Calculated properties

Crystal & Case & Method & Remark & Log10 of an upper bound on the high-pressure rate constant in s⁻¹ (200 °C) & Log10 of an upper bound on the high-pressure rate constant in s⁻¹ (300 °C) & Log10 of an upper bound on the high-pressure rate constant in s⁻¹ (400 °C) \\
\hline
gas-phase reaction PCl2 → PCl + Cl & - & a collision-limit estimate on PBE0-D3(BJ) & not checked against measurements & -20.4 & -14.1 & -9.7 \\
the gas-phase reaction [AlH3]2 → 2 AlH3 & - & a collision-limit estimate on PBE0-D3(BJ) & not checked against measurements & -0.2 & 2.7 & 4.8 \\
the gas-phase reaction Mg(iPr-fmd)2 → Mg(iPr-fmd) + iPr-fmd & iPr-fmd: N,N'-diisopropylformamidinato & a collision-limit estimate on ωB97M(2)//PBE0-D3(BJ) & not checked against measurements & -27.4 & -18.9 & -12.9 \\
gas-phase reaction VOBr3 → VOBr2 + Br & - & a collision-limit estimate on ωB97M(2)//PBE0-D3(BJ) & not checked against measurements & -15.4 & -9.7 & -5.7 \\
gas-phase reaction [Sr(OiPr)2]2 → 2 Sr(OiPr)2 & - & a collision-limit estimate on ωB97M(2)//PBE0-D3(BJ) & not checked against measurements & -7.0 & -1.9 & 1.6 \\
the gas-phase reaction Li(Me-amd) → Li + Me-amd & Me-amd: N,N'-dimethylacetamidinato & a collision-limit estimate on PBE0-D3(BJ) & not checked against measurements & -21.6 & -15.0 & -10.3 \\
the gas-phase reaction AsH2(NiPr2) → AsH2 + NiPr2 & - & a collision-limit estimate on ωB97M-V//PBE0-D3(BJ) & not checked against measurements & -4.2 & -0.2 & 2.6 \\
gas-phase reaction SiMe3(NiPr2) → SiMe3 + NiPr2 & - & a collision-limit estimate on r²SCAN-D4//PBE0-D3(BJ) & not checked against measurements & -17.8 & -11.2 & -6.6 \\